First-principles data

We ran hybrid DFT (HSE06) on Ag5 Pd1 Sn2 (R3m) and found that its density of states within about 0.2 eV of the Fermi level is 0.240 states/eV per atom.
We ran WC on Bi2 Mg1 Sn2 (Cmc2_1) and found that its density of states within about 0.2 eV of the Fermi level is 0.420 states/eV per atom.
When MoCuCo (P21/m) (on the lattice of MoIrCo) is calculated with DFT-PBEsol, the density of states within about 0.2 eV of the Fermi level is 0.675 states/eV per atom.
When ordered Mg0.25Cd0.75O (Pmmm) (+3% biaxial strain in the (001) plane) is calculated with TPSS, the density of states within about 0.2 eV of the Fermi level is 0.072 states/eV per atom.
When Ag1 Cl3 K1 (R-3c) (+1.6% biaxial strain in the (0001) plane) is calculated with DFT (LDA), the density of states within about 0.2 eV of the Fermi level is 0.278 states/eV per atom, the energy relative to the unstrained cell is 1.946 meV/atom and the mean in-plane stress, positive in tension is 0.848 GPa.
We ran DFT (LDA) on C2 Ge2 Pb1 Si3 (P-4m2) and found that its density of states within about 0.2 eV of the Fermi level is 0.171 states/eV per atom.
We ran HSE12 on Fe7Ir (P4/mmm) and found that its density of states within about 0.2 eV of the Fermi level is 0.329 states/eV per atom, its spin polarisation near the Fermi level is -33.21 % and its largest spin moment on one atom is 3.311 μB.
We ran DFT (r2SCAN) on Al5 Co2 Ir2 Rh1 (C2/m) and found that its density of states within about 0.2 eV of the Fermi level is 0.398 states/eV per atom.
When Ce1 Cu2 Mg1 (P6_3/mmc) is calculated with PBEsol+SOC (remark: doubtful: the average over energy may be far from the value at the Fermi level itself, and can even change the other way), the density of states within about 0.2 eV of the Fermi level is 2.021 states/eV per atom.
We ran DFT-PBEsol on Hf2TaSi2Ge (Cmmm) and found that its density of states within about 0.2 eV of the Fermi level is 0.460 states/eV per atom.
We ran DFT (LDA) on In2Ga3As2Sb3 (R3m) (on the lattice of In2Ga3P2Sb3) and found that its density of states within about 0.2 eV of the Fermi level is 0.041 states/eV per atom.
When Mn3 Pd1 Ti4 (P4/mmm) is calculated with DFT-PBEsol, the density of states within about 0.2 eV of the Fermi level is 0.696 states/eV per atom, the spin polarisation near the Fermi level is -22.17 % and the largest spin moment on one atom is 0.282 μB.
We ran DFT (r2SCAN) on Ag3 Pt4 W1 (I4/mmm) and found that its density of states within about 0.2 eV of the Fermi level is 0.456 states/eV per atom, its shear modulus (Hill average) is 67.55 GPa, its Young's modulus (Hill average) is 180.7 GPa, its elastic constant C11 is 253.2 GPa, its elastic constant C12 is 151.9 GPa and its elastic constant C13 is 155.5 GPa.
When C1 V2 (P-3m1) is calculated with DFT-PBEsol, the density of states within about 0.2 eV of the Fermi level is 0.535 states/eV per atom and the mean Fermi velocity is 2.156 10⁵ m/s.
When Se4 Ta1 Te2 W2 (P3m1) (on the lattice of W2VSe4Te2) is calculated with mBEEF, the density of states within about 0.2 eV of the Fermi level is 0.521 states/eV per atom.
We ran rev-vdW-DF2 on Ag1 Au1 S2 (C2/m) and found that its density of states within about 0.2 eV of the Fermi level is 0.123 states/eV per atom, its shear modulus (Hill average) is 13.01 GPa, its Young's modulus (Hill average) is 35.24 GPa, its Poisson's ratio (Hill average) is 0.354, its longitudinal speed of sound in a polycrystal is 2.765 km/s and its transverse speed of sound in a polycrystal is 1.313 km/s.